A neutral Pb-on-Bi antisite (site 1 of 2) in kochkarite (PbBi4Te7) (space group P-3m1) (36-atom cell) was studied in PBE+D3(BJ), where its average nearest-neighbor outward relaxation at the defect site equals 0.045 Å and its maximum displacement of a host atom from its unrelaxed position equals 0.047 Å.

A neutral K monovacancy (V_K) in perovskite KNiF₃ (space group Pm3̄m, no. 221) (40-atom cell) was studied in DFT (r2SCAN), where its average nearest-neighbor outward relaxation at the defect site equals 0.068 Å and its maximum displacement of a host atom from its unrelaxed position equals 0.068 Å.

Neutral Se on the S site (Se_S) in Cd₂SSe (space group Pmn2₁, no. 31) (32-atom cell) was studied in DFT (LDA), where its average nearest-neighbor outward relaxation at the defect site equals 0.086 Å and its maximum displacement of a host atom from its unrelaxed position equals 0.090 Å.

Neutral Ge on the Si site (Ge_Si) in WGeSi (space group Cmcm, no. 63) (36-atom cell) was studied in DFT-PBEsol, where its average nearest-neighbor outward relaxation at the defect site equals 0.023 Å and its maximum displacement of a host atom from its unrelaxed position equals 0.028 Å.

Within DFT (r2SCAN), a neutral Au monovacancy (V_Au) in half-Heusler YAuSn (24-atom cell) is found to have an average nearest-neighbor outward relaxation at the defect site of -0.115 Å and a maximum displacement of a host atom from its unrelaxed position of 0.238 Å.

Within DFT (r2SCAN), a neutral O monovacancy (V_O) (site 2 of 8) in Si₃GeO₈ (space group P1, no. 1) (24-atom cell) is found to have an average nearest-neighbor outward relaxation at the defect site of -0.190 Å and a maximum displacement of a host atom from its unrelaxed position of 0.407 Å.

Neutral Hf on the Zr site (Hf_Zr) in Hf₂ZrCN₂ (space group P3m1, no. 156) (24-atom cell) was studied in DFT-PBEsol, where its average nearest-neighbor outward relaxation at the defect site equals -0.022 Å and its maximum displacement of a host atom from its unrelaxed position equals 0.028 Å.

Within DFT-PBE, a neutral Ge monovacancy (V_Ge) (site 3 of 4) in Sn₃Ge₅ (tin germanide) (space group Amm2, no. 38) (32-atom cell) is found to have an average nearest-neighbor outward relaxation at the defect site of -0.378 Å and a maximum displacement of a host atom from its unrelaxed position of 0.526 Å.

A neutral In vacancy (site 5 of 6) in In6PAs3Sb2 (space group P3m1) (36-atom cell) was studied in DFT-PBE, where its average nearest-neighbor outward relaxation at the defect site equals -0.345 Å and its maximum displacement of a host atom from its unrelaxed position equals 0.695 Å.

Within DFT-PBEsol, a neutral As vacancy in ThCr2Si2-type BaRh2As2 (space group I4/mmm) (25-atom cell) is found to have an average nearest-neighbor outward relaxation at the defect site of -0.017 Å and a maximum displacement of a host atom from its unrelaxed position of 0.084 Å.

Within DFT-PBE, a neutral Li-on-Cu antisite in Li5CuO2S (space group P4/mmm) (36-atom cell) is found to have an average nearest-neighbor outward relaxation at the defect site of -0.032 Å and a maximum displacement of a host atom from its unrelaxed position of 0.038 Å.

Within PBE+D3(BJ), a neutral W monovacancy (V_W) (site 2 of 2) in W₃MoSe₈ (tungsten molybdenum selenide) (space group P6̄m2, no. 187) (36-atom cell) is found to have an average nearest-neighbor outward relaxation at the defect site of -0.039 Å and a maximum displacement of a host atom from its unrelaxed position of 0.048 Å.

A neutral Ge vacancy (site 3 of 4) in SiGe (space group Cm) (under -2% of biaxial strain in the (11-20) plane ({110} on the underlying cubic axes), 32-atom cell) was studied in DFT-PBEsol, where its average nearest-neighbor outward relaxation at the defect site equals -0.468 Å and its maximum displacement of a host atom from its unrelaxed position equals 0.850 Å.

Within DFT-PBEsol, neutral Co on the Mo site (Co_Mo) in intermetallic MoWCo₄ (space group F4̄3m, no. 216) (24-atom cell) is found to have an average nearest-neighbor outward relaxation at the defect site of -0.030 Å and a maximum displacement of a host atom from its unrelaxed position of 0.097 Å.

A neutral Al monovacancy (V_Al) (site 3 of 4) in Al₄BAs₅ (space group R3m, no. 160) (40-atom cell) was studied in DFT-PBE, where its average nearest-neighbor outward relaxation at the defect site equals -0.115 Å and its maximum displacement of a host atom from its unrelaxed position equals 0.324 Å.

Within DFT (LDA), a neutral Ge monovacancy (V_Ge) (site 2 of 2) in GeSi₂N₄ (space group Pm, no. 6) (28-atom cell) is found to have an average nearest-neighbor outward relaxation at the defect site of -0.020 Å and a maximum displacement of a host atom from its unrelaxed position of 0.191 Å.

Within DFT-PBE, neutral Lu on the Ta site (Lu_Ta) (site 1 of 2) in YLuTa₂O₈ (yttrium lutetium tantalum oxide) (space group C2, no. 5) (24-atom cell) is found to have an average nearest-neighbor outward relaxation at the defect site of 0.225 Å and a maximum displacement of a host atom from its unrelaxed position of 0.267 Å.

Neutral Si on the Pt site (Si_Pt) in α-Pt₂Si (24-atom cell) was studied in DFT-PBEsol, where its average nearest-neighbor outward relaxation at the defect site equals -0.012 Å and its maximum displacement of a host atom from its unrelaxed position equals 0.071 Å.

A neutral O monovacancy (V_O) (site 2 of 4) in BaSrTi₂O₆ (barium strontium titanium oxide) (space group Amm2, no. 38) (30-atom cell) was studied in DFT-PBE, where its average nearest-neighbor outward relaxation at the defect site equals 0.116 Å and its maximum displacement of a host atom from its unrelaxed position equals 0.135 Å.

Within DFT-PBEsol, neutral Na on the Se site (Na_Se) in Na₂SeO₄ (space group Fddd, no. 70) (28-atom cell) is found to have an average nearest-neighbor outward relaxation at the defect site of 0.399 Å and a maximum displacement of a host atom from its unrelaxed position of 0.569 Å.

Within DFT-PBEsol, a neutral In monovacancy (V_In) in InGa₃As₄ (indium gallium arsenide) (space group Amm2, no. 38) (32-atom cell) is found to have an average nearest-neighbor outward relaxation at the defect site of -0.406 Å and a maximum displacement of a host atom from its unrelaxed position of 0.492 Å.

A neutral Si monovacancy (V_Si) in ZrSiO₄ (space group Imm2, no. 44) (36-atom cell) was studied in DFT-PBEsol, where its average nearest-neighbor outward relaxation at the defect site equals -0.267 Å and its maximum displacement of a host atom from its unrelaxed position equals 1.946 Å.

Within DFT (r2SCAN), a neutral Ti vacancy in TiNbRu4Al2 (space group R-3m) (32-atom cell) is found to have an average nearest-neighbor outward relaxation at the defect site of -0.031 Å and a maximum displacement of a host atom from its unrelaxed position of 0.032 Å.

A neutral N monovacancy (V_N) (next to 6 Ti) in ZrTi₄N₅ (zirconium titanium nitride) (space group C2/m, no. 12) (30-atom cell) was studied in DFT (r2SCAN), where its average nearest-neighbor outward relaxation at the defect site equals 0.103 Å and its maximum displacement of a host atom from its unrelaxed position equals 0.105 Å.

A neutral O monovacancy (V_O) (site 1 of 2) in MnCr₂O₄ (manganese chromium oxide) (space group F4̄3m, no. 216) (28-atom cell) was studied in DFT-PBEsol, where its average nearest-neighbor outward relaxation at the defect site equals -0.074 Å and its maximum displacement of a host atom from its unrelaxed position equals 0.188 Å.

Within DFT-PBEsol, neutral Ru on the Si site (Ru_Si) in FeSi-type RuSi (space group P2₁3, no. 198) (32-atom cell) is found to have an average nearest-neighbor outward relaxation at the defect site of -0.006 Å and a maximum displacement of a host atom from its unrelaxed position of 0.258 Å.

Neutral Si on the Sc site (Si_Sc) in thortveitite (Sc₂Si₂O₇) (space group C2/m, no. 12) (33-atom cell) was studied in DFT-PBE, where its average nearest-neighbor outward relaxation at the defect site equals -0.319 Å and its maximum displacement of a host atom from its unrelaxed position equals 0.727 Å.

A neutral B monovacancy (v_B) (site 2 of 2) in ScVB₄ (scandium vanadium boride) (space group Pmmm, no. 47) (24-atom cell) was studied in DFT-PBE, where its average nearest-neighbor outward relaxation at the defect site equals 0.121 Å and its maximum displacement of a host atom from its unrelaxed position equals 0.180 Å.

Within DFT (r2SCAN), a neutral Al vacancy (site 1 of 2) in InGaAl2O6 (space group R3) (40-atom cell) is found to have an average nearest-neighbor outward relaxation at the defect site of 0.260 Å and a maximum displacement of a host atom from its unrelaxed position of 0.427 Å.

A neutral O vacancy (site 13 of 14) in SiO2 (space group Cm) (36-atom cell) was studied in DFT-PBE, where its average nearest-neighbor outward relaxation at the defect site equals -0.296 Å and its maximum displacement of a host atom from its unrelaxed position equals 0.303 Å.

A neutral Te monovacancy (V_Te) in Cd₂Hg₂Se₃Te (space group Pm, no. 6) (32-atom cell) was studied in DFT-PBEsol, where its average nearest-neighbor outward relaxation at the defect site equals -0.105 Å and its maximum displacement of a host atom from its unrelaxed position equals 0.881 Å.

Within PBE+D3(BJ), a neutral Te monovacancy (v_Te) (next to 3 Mo) in MoVS₂Te₂ (space group P3m1, no. 156) (24-atom cell) is found to have an average nearest-neighbor outward relaxation at the defect site of -0.062 Å and a maximum displacement of a host atom from its unrelaxed position of 0.080 Å.